P$_4$O$_3$S$_6$ (space group P2$_1$/m), substitutional Po on the P site; the study of a defect in HSE06 (with r2SCAN+rVV10's lattice and size correction); defect's donor level by HSE06, below the conduction-band bottom 2.45 eV; defect's acceptor level by HSE06, above the valence-band top 2.65 eV; defect's deepest level by HSE06, from the nearer band edge 1.74 eV
Cu$_2$ZnGeTe$_3$Se (space group Cm); r2SCAN+rVV10; density 5.95 g/cm³; energy above competing phases 44 meV/atom; cohesive energy 3.27 eV/atom